Computed values

According to r2SCAN meta-GGA, tetragonal La₄Mg₃Ag [#123] has a net spin moment of 0.01 Bohr magnetons per atom.
At the r2SCAN meta-GGA level, monoclinic Mg₃Pd₇P₄ [#12] shows an unscreened plasma energy of the conduction electrons of 3.47 eV, a lowest bare plasma energy over all polarisations of 2.82 eV, a lowest plasmon energy ħω_pl of 18.12 eV, a plasmonic figure of merit −ε′/ε″ at 633 nm of 0.11, a fraction of incident sunlight absorbed by an opaque specimen of 45 % and a visible light transmittance of a 10 nm film of 37 %.
According to r2SCAN meta-GGA, rhombohedral Ba₂GdSbO₆ [#148] has a local magnetic moment on Gd of 6.83 μ_B.
At the r2SCAN+U level, monoclinic KCu₄MgV₃O₁₃ [#11] shows a Mg NQCC (absolute value) of 6.21 MHz and a max. NQR freq. (Mg) of 1.69 MHz.
At the r2SCAN meta-GGA level, rhombohedral Sc₄PtAgAu₂ [#166] shows a lightness (L*) of 70, a colour parameter a* of 9, a b* value of 17 and a C* (CIELAB color) of 19.
According to r2SCAN meta-GGA, tetragonal La₂Pt₄GaSb₃ [#115] has a ρ × λ (worst axis) of 28.9 ×10⁻¹⁶ Ω m².
According to r2SCAN meta-GGA, rhombohedral Pb₄HgF₁₀ [#166] has an energy above the ground-state hull of 5 meV/atom, an energy of cohesion of 3.73 eV/atom, a ρ_calc of 8.09 g/cm3 and a ΔHf (incl. SOC) of -2.259 eV/atom.
At the r2SCAN meta-GGA level, orthorhombic Ba₃Au₂In₃ [#63] shows an Au–In nearest-neighbor distance of 2.86 Å, a Ba–In nearest-neighbor distance of 3.46 Å and a Ba–Au nearest-neighbor distance of 3.50 Å.
According to r2SCAN meta-GGA, orthorhombic Zr₃SiO [#63] has an ε2 at 3 eV excluding the intraband (Drude) term of 13 and an ε2 at 5 eV excluding the intraband (Drude) term of 8.1.
According to r2SCAN+U, monoclinic CsPuCl₄ [#14] has an average QTAIM atomic volume of Cs of 40.9 Å³, an average QTAIM atomic volume of Pu of 20.9 Å³ and an average QTAIM atomic volume of Cl of 35.8 Å³.
According to r2SCAN meta-GGA, Fe5IrSi2 [P-4m2] has an intensity reflection coefficient at 450 nm of 54 %, an intensity reflection coefficient at 550 nm of 58 %, an intensity reflection coefficient at 633 nm of 57 % and an intensity reflection coefficient at 650 nm of 57 %.
At the r2SCAN+rVV10 shifted to the HSE06 gap level, GdYBr6 [C2] shows an E_onset (direct absorption, α = 1/μm) of 4.87 eV, a theoretical onset–gap separation (E_onset − E_gap) of 0.23 eV, an E_onset (direct absorption, α = 10/μm) of 5.73 eV, a 589 nm absorption coefficient due to k-conserving transitions of 0.00 per μm and an ideal solar cell efficiency η (thickness L = 0.5 μm, direct absorption) of 0.0 %.
At the r2SCAN meta-GGA level, YPdPtZn [R3m] shows a volume per atom of 18.7 Å^3/atom.
At the GW (G0W0 from r2SCAN) level, orthorhombic Cs₂SiP₂ [#72] shows a theoretical electronic band gap of 2.56 eV.
According to r2SCAN meta-GGA, Sc2Ni3Ge5 [Cmc21] has a ρ × λ (worst axis) of 76.8 ×10⁻¹⁶ Ω m².
According to r2SCAN meta-GGA, Ag4Au3In2 [C2/m] has a bulk modulus B of 107 GPa.